formula & space group & case & functional & remark & result \\
\hline
amorphous indium gallium zinc oxide with an atomic ratio of In:Ga:Zn = 2:2:1 & - & In atom (bonded to 5 O at 2.05 to 2.57 Å), pristine structure from quench run 2 & r2SCAN with semicore states & such values missed their lab check, which had only other elements; a learned potential made the glass & ¹¹⁵In quadrupolar coupling constant C_Q 265 MHz \\
hydroxyl-terminated α-Al2O3(0001), 15.3 bridging OH per nm² & - & reaction O-H* + O-InMe2* → (O)2InMe* + CH4 (later ligand exchange; following O-H* + InMe3 → O-InMe2* + CH4; the grafted In is bonded to one O and one OH of the surface), 1.37 nm² surface cell & HSE06-D3(BJ)//r2SCAN+rVV10 & not checked against measurements & reaction energy to the separated products -0.41 eV; ΔE(ads. products), pre-desorption reaction energy -0.63 eV; ΔE_des of the gaseous product 0.22 eV \\
InGaZnO4 & #10 & complex of a substitutional fluorine impurity at the oxygen site and a substitutional nitrogen impurity at the oxygen site, Ga and Zn ordered in rows, charge +1, spin 1/2, on the O site with 2 Ga and 2 Zn at a mean 2.03 Å and the O site with 3 In and 1 Zn at a mean 2.12 Å, about Cs symmetry, nucleus: Zn with 4 O at 1.94 to 2.02 Å, 2.57 Å from the atom with the most spin & r2SCAN on HSE06 geometries & the isotropic part lacks core polarization & ⁶⁷Zn isotropic hyperfine interaction A_iso -16.8 MHz; ⁶⁷Zn dipolar hyperfine coupling T (A∥ = a_iso + 2T) 2.33 MHz \\
interstitial F at the Σ5 (210)[001] symmetric tilt grain boundary in L12 Al3Sc & - & 0.89 solute atoms per nm² & DFT-PBEsol & not checked against measurements & ΔE_seg, most stable site, referenced to the like site in bulk Al3Sc (negative for binding) -1.13 eV \\
OSG network (SiCOH) of composition Si22C22O33H66 with as many CH3 groups as silicon atoms & - & reaction Si-O + HF → Si-F + H-O of one molecule with one Si-O bond, single site chosen for a low-energy transition state: bond length 1.64 Å, Si under attack with 2 O and 2 C neighbors, departing O with 2 Si neighbors and a bond angle of 137° & r2SCAN+rVV10 & not checked against measurements; the glass is a bond-switching model & reactant complex energy with respect to the isolated molecule and the empty glass -0.51 eV \\
rhombohedral BaTiO3 & - & substitutional carbon impurity at the oxygen site & DD-RSH-CAM & this charge state isn't settled & nearest-neighbour C–Ti distance, charge state 0 2.12 Å; C displacement from the ideal lattice site, charge state 0 0.08 Å; nearest-neighbour C–Ti distance, charge state -2 1.88 Å; C displacement from the ideal lattice site, charge state -2 0.10 Å \\
bond scission in SiClI2* yielding SiClI* + I* on hexagonal MoSi2(10-11) terminated by Si atoms & - & - & harmonic transition-state theory on rev-vdW-DF2 & this method missed its lab check on barriers; the surface itself rearranges & log10 k_fwd (s⁻¹) at 200 °C 11.9; log10 k_fwd (s⁻¹) at 300 °C 12.1; log10 k_fwd (s⁻¹) at 400 °C 12.2; log10 of the reverse rate constant in s⁻¹ at 300 °C, per site at unit coverages 3.9 \\
the aqueous cleavage of the Ge-Si bond of GeH(SiH3)(OH)-SiH3 (a cluster model of SiGe) by OH⁻ & - & 3 further explicit waters, etchant at 1 mol/L, associative path & B3LYP-D4/C-PCM & this method missed its lab check; ωB97M-V's barriers for Ge and SiGe are far above those from measured etch rates & Gibbs free energy rise ΔG (25 °C, between the two barrier-defining points of ωB97M-V) 90.9 kJ mol⁻¹ \\
CH3CCH2 adsorbed on the Al-terminated Al3Ti(110) surface & - & - & rev-vdW-DF2 & - & adsorbate net charge from Bader charge analysis -0.98 e; adsorbate-induced work function change, one adsorbate per 1.4 nm² -0.25 eV; top harmonic vibrational frequency of the adsorbed species 3046 cm^-1 \\
AlN (wurtzite), Ca content 8.33% and Si content 8.33% of cation sites & - & (0001) film, ε_xx = ε_yy = -2%, single SQS cell (Al40Ca4Si4N48) & DFT (LDA) & not checked against measurements & lattice parameter a 3.061 Å; unit-cell dimension along the c axis 5.068 Å \\
monoclinic HfO2 & P21/c & interstitial Ru, in its lowest form at each charge & DFT-HSE06 & the supercell may bias an open shell's anisotropy; not checked against measurements & lowest principal value of the defect elastic dipole, q = +1, Fermi energy at the valence-band maximum (expansion positive) 4.2 eV; elastic dipole P_mid (intermediate eigenvalue, positive for outward expansion of the crystal), charge +1, E_F = VBM 11.7 eV; largest eigenvalue of the defect force-dipole tensor at charge +1, with the Fermi level at the valence band edge (positive when the defect expands the lattice) 17.0 eV \\
pristine β-Si3N4(0001) & - & C atom (in C3H9Si; bonded to 3 H and Si; C-Si 1.86 Å) of the adsorbed product of the step SiMe3(NMe2) → SiMe3* + NMe2*, at a coverage of 0.67/nm² & r2SCAN ΔSCF on r2SCAN+rVV10 geometries & its lab check passed, but had no case like this; the surface is metastable, as it has a lower form; the product may have lower forms & C 1s BE (vs. E_vac of the adsorbate-free surface, one-point calibration to experiment) 289.20 eV \\
diamond-cubic Ge & - & substitutional silicon, neutral, defect concentration 1 × 10²⁰ cm⁻³ & PBEsol (partly with r2SCAN force constants) + T-matrix and Boltzmann transport & the same calculation in r2SCAN missed its lab check; the host's gap nearly or wholly closes in this functional & mean defect scattering rate of 0.5 THz phonons 0.0055 ns⁻¹; mean defect scattering rate of 1 THz phonons 0.098 ns⁻¹; mean defect scattering rate of 1.5 THz phonons 0.78 ns⁻¹; mean defect scattering rate of 2 THz phonons 5.9 ns⁻¹; mean defect scattering rate of 3 THz phonons 31 ns⁻¹; mean defect scattering rate of 4 THz phonons 5.0 ns⁻¹ \\
neutral Ni atom interacting with a neutral Ga atom in vacuum & - & lowest electronic state found, unrestricted calculation & scalar-relativistic r2SCAN & - & mean-square total spin ⟨S²⟩ at a distance of 2 Å 0.78 \\
B2 adsorbed on Ni/Si-terminated NiSi(111) & - & - & rev-vdW-DF2 & - & shortest B–Si bond length between adsorbate and surface 1.97 Å; shortest B–Ni bond length between adsorbate and surface 2.15 Å; r(B–B) within the adsorbate 1.63 Å \\
wurtzite GaN with Sc on 41.7% of the cation sites & - & stress-free, one quasi-random Ga28Sc20N48 cell, single domain & DFT-r2SCAN & not checked against measurements & elastic tensor component C11 273 GPa; elastic tensor component C12 138 GPa; elastic tensor component C13 125 GPa; elastic tensor component C33 205 GPa; elastic tensor component C44 76 GPa \\
LiLaBi2 & #129 & r2SCAN-optimized geometry & LAK + Boltzmann transport with a constant mean free path & not checked against measurements; without dispersion, so weakly bound layers or chains may lie too far apart & transverse orbital magnetoresistance Δρ/ρ at Bλ = 100 T nm (averaged over three axes) 2.6 %; transverse orbital magnetoresistance Δρ/ρ at Bλ = 1000 T nm (averaged over three axes) 68 %; longitudinal orbital magnetoresistance Δρ/ρ at Bℓ = 100 T nm, averaged over three axes 1.5 %; longitudinal orbital magnetoresistance Δρ/ρ at Bℓ = 1000 T nm, averaged over three axes 26 % \\
amorphous indium gallium zinc oxide with an atomic ratio of In:Ga:Zn = 5:1:6 & - & Zn atom (bonded to 3 O; 2.76 Å from the defect) at an O vacancy holding two H (charge +2; as one H on metal and a hydroxyl; the missing O was bonded to 1 In and 3 Zn; nearest metals Zn at 1.8 Å, In at 2.0 Å, Zn at 2.4 Å, Zn at 2.4 Å and In at 3.6 Å) & DFT-r2SCAN & such values missed their lab check; a learned potential made the glass; includes a lasting rearrangement of the glass & C_Q (e²qQ/h) of ⁶⁷Zn 53.3 MHz; quadrupolar asymmetry 0.34 \\
amorphous indium gallium zinc oxide with an atomic ratio of In:Ga:Zn = 4:1:1 & - & O atom (bonded to 3 In and 1 Zn; 3.21 Å from the defect) at interstitial H (charge -1; as H on metal; nearest metals Zn at 1.7 Å, In at 2.3 Å, In at 2.4 Å, In at 2.5 Å and In at 3.0 Å) & HSE06 on r2SCAN geometries & such values missed their lab check; a learned potential made the glass; usually not the lowest form at this charge; includes a lasting rearrangement of the glass & NQCC C_Q for ¹⁷O 2.28 MHz \\
the aqueous equilibrium [SnCl2(OH)2(H2O)2] + Cl⁻ + H⁺ ⇌ [SnCl3(OH)(H2O)2] + H2O & - & - & r2SCAN-D4/SMD//B3LYP-D4 with no outer waters and a literature proton hydration energy & not checked against measurements, and ωB97M-V/SMD's mean absolute error on binding constants is 8.1 log units & log_10 K (25 °C) 9.9 \\
bare bixbyite In2O3(111) surface & - & top In atom (originally bonded to 5 O) carrying 3 Cl and 1 en (the surface has 3 H on its O atoms; en = ethylenediamine), 1.78 nm² surface cell & r2SCAN+rVV10 & a state may be metastable & Bader charge of the In atom 1.78 e; sum of the Bader charges of the ligands -1.71 e; Δz(In), outward positive 2.63 Å; shortest bond distance from the In atom to the surface 2.18 Å; number of remaining In–surface bonds 1 \\
Ba2Cd3Bi4 & Cmce & r2SCAN structure, axes a < c < b & r2SCAN + Boltzmann transport with a constant relaxation time & this method missed its lab check on Hall coefficients for a constant mean free path; without dispersion, so weakly bound layers or chains may lie too far apart; the mean Hall coefficient's sign depends on the scattering that is assumed; may not be converged; so anisotropic that a polycrystal's value can lie far from the mean & ordinary low-field Hall coefficient R_H for B ∥ a at 295 K (negative for electrons) -20.6 ×10⁻¹⁰ m³/C; initial slope dρ_H/dB of the ordinary Hall resistivity for B ∥ b at 295 K (negative if electron-like) -0.789 ×10⁻¹⁰ m³/C; low-field ordinary Hall coeff. (295 K, B ∥ c, n-type negative) -5.42 ×10⁻¹⁰ m³/C; ordinary ⟨R_H⟩ (295 K, B → 0, orientation average) -8.94 ×10⁻¹⁰ m³/C \\
LaPd2Si2 & #139 & r2SCAN-optimized geometry & DFT-r2SCAN & - & ρ₀λ product along a (constant mean free path approximation) 15.4 ×10⁻¹⁶ Ω m²; (ρ₀λ)_c, constant mean free path 8.59 ×10⁻¹⁶ Ω m²; ρ_0λ from the directionally averaged conductivity in the constant-mean-free-path approximation 12.2 ×10⁻¹⁶ Ω m² \\
perovskite SrHfO3 with 1 Ta for Hf and 1 N for O in 8 formula units & - & lowest arrangement found, stress-free, space group P1 & r2SCAN+rVV10 & not checked against measurements & mean bond distance around Sr 2.702 Å; minimum Sr bond distance d_min 2.492 Å; effective coordination number of Sr 8.5; maximum atomic displacement of Sr relative to its ideal position 0.17 Å; mean bond distance around Hf 2.078 Å; minimum Hf bond distance d_min 2.060 Å \\
(100)-oriented Si0.5Ge0.5 with a 2×1 surface whose dimer atoms each carry one H & - & etch step (*GeH)(*Si)2SiH + HF(g) → (*Si)2SiHF + *GeH2 (HF breaking the Si-Ge dimer bond), initial coordination shell of Si: H at 1.49 Å, two Si at 2.35 and 2.36 Å, Ge at 2.46 Å, rupture of the 2.46 Å bond, supercell area 1.22 nm² & transition-state theory on RPBE//r2SCAN+rVV10 & r2SCAN+rVV10 missed its lab check on barriers; one random arrangement of the alloy & log10 reaction rate (s⁻¹ per free site, from gas, 1 Torr, 25 °C) -20.1; log10 reaction rate (s⁻¹ per free site, from gas, 1 Torr, 250 °C) -9.9; log10 reaction rate (s⁻¹ per free site, from gas, 1 Torr, 600 °C) -4.4 \\
gas-phase dissociation MoCp2Cl⁺ → MoCpCl + Cp⁺ & - & - & ωB97M-V//ωB97X-D3(BJ) & not checked against measurements; a ground state's spin is unsure & ΔE of dissociation at 0 K 5.65 eV \\
Cu-Cu contact between fcc (111) faces with interfacial B at 7.5 at/nm² & - & written bottom/top, close-packed rows ∥, the two leads aligned with each other & r2SCAN + Landauer transport & this method missed its lab check on sharp joins of pure metals; an idealized interface & RA 0.353 fΩ m²; 1 − T̄ (T̄ = mean electron transmission probability) 28.3 %; specific Landauer conductance (per unit area) 0.8004 ×10¹⁵ S/m² \\
wurtzite Al0.75Sc0.25N with Be on 12.5% of the cation sites and compensating vacancies on 4.17% of the N sites & - & stress-free, one quasi-random Al30Sc12Be6N46 cell & r2SCAN+rVV10 & - & V/N_cation 22.05 Å3; c/a lattice parameter ratio 1.549; mean wurtzite internal parameter u 0.3923 \\
α-PbO2-type GeO2 & - & fully optimized at 0 GPa & HSE06 on r2SCAN+rVV10 geometries & the same calculation in r2SCAN+rVV10 missed its lab check; the α-PbO2-type cell's phonons weren't tested & E_rel (rutile reference) 115.0 meV per formula unit \\
Mo & #229 & kink site on a step edge running along [1-11] on the (110) face, from high-index vicinal planes (13 11 -4) and (11 7 -2), not reconstructed, terraces 9.2 and 8.6 Å across, interkink distances 9.0 and 7.2 Å, average over the step's two kink geometries & LDA on rescaled PBEsol geometries & the same calculation in r2SCAN+rVV10 missed its lab check & kink formation energy E_k 311 meV; estimated mean kink–kink distance for noninteracting thermal kinks at T = 25 °C 24000 nm; estimated mean kink–kink distance for noninteracting thermal kinks at T = 200 °C 280 nm; estimated mean kink–kink distance for noninteracting thermal kinks at T = 400 °C 29 nm \\
gas-phase reaction Ru(C2H5)Cp(CO) + Si(OH)2(OSiH3)2 → RuH(OSi(OH)(OSiH3)2)(C2H5)Cp(CO) & - & second reactant: a molecular model of a geminal silanol; surface modeled: silica & transition-state theory with Eckart tunneling on ωB97M-V//ωB97X-D3(BJ) & not checked against measurements & log10(k_∞/cm³ molecule⁻¹ s⁻¹) at 100 °C -26.4; log10(k_∞/cm³ molecule⁻¹ s⁻¹) at 200 °C -24.5; log10(k_∞/cm³ molecule⁻¹ s⁻¹) at 300 °C -23.2; log10(k_∞/cm³ molecule⁻¹ s⁻¹) at 400 °C -22.3 \\
wurtzite AlN with Mg on 25% of the cation sites and Ge on 25% of the cation sites & - & stress-free, one quasi-random Al24Mg12Ge12N48 cell, single domain & DFT (LDA) & not checked against measurements & piezoelectric stress coefficient e33 1.38 C/m²; piezoelectric stress coefficient e31 -0.58 C/m²; piezoelectric stress coefficient e15 -0.36 C/m²; e31,f -1.02 C/m² \\